Simulation summary

r2SCAN predicts that the (100) facet of cubic SnCoNb [F-43m] (without spin polarization) has a surface energy of 2.4 J m-2.

r²SCAN+rVV10 predicts that tetragonal SnMgCu2Te4 [I-42m] has a shear modulus G of 19 GPa and a Young's modulus of 51 GPa.

r2SCAN gives hexagonal In2Ti7B12 [P-6m2] an average volume per atom of 10 Å³/atom.

r2SCAN gives the (0001) facet of trigonal BiLu3CaSi3O13 [P-3] an ionization potential (semilocal DFT) of 5.93 eV and a semilocal EA of 1.41 eV.